DFT results

hydroxylated wurtzite ZnO(0001) (5.6 bridging OH/nm²), Ta atom (in Cl4Ta; bonded to 4 Cl, and to 2 O of the surface) of reacted TaCl5 (split into Cl4Ta (on O and Zn) and Cl (on Zn)), surface concentration Γ = 0.92 nm⁻²
functional: r2SCAN ΔSCF on r2SCAN+rVV10 geometries
remark: its lab check passed, but had no case like this; the slab has an unscreened polarization field; the slab's own field lowers the top's lines by roughly 0.2 eV against the substrate's; its calibration, in a metal, may not carry over; other products may be lower; less sure, as electrons probably drifted into a level that the hole pulls down; less sure for a transition metal in a compound
Ta 4f7/2 core-level binding energy (CLBE, from the surface's pre-adsorption vacuum level, aligned to one measured peak): 29.58 eV

hydroxylated bixbyite In$_{2}$O$_{3}$(111) surface with 3.4 bridging OH groups per nm², Ta atom (in C8H24N4Ta; bonded to 4 N, and to O of the surface) of the adsorbed product of the step O-H* + Ta(NMe2)5 → O-Ta(NMe2)4* + HNMe2, surface concentration Γ = 0.56 nm⁻²
functional: PBEsol ΔSCF on r2SCAN+rVV10 geometries
remark: its lab check passed, but had no case like this; its calibration, in a metal, may not carry over; the product may have lower forms; less sure for a transition metal in a compound
Ta 4f7/2 core-level binding energy (CLBE, from the surface's pre-adsorption vacuum level, aligned to one measured peak): 28.87 eV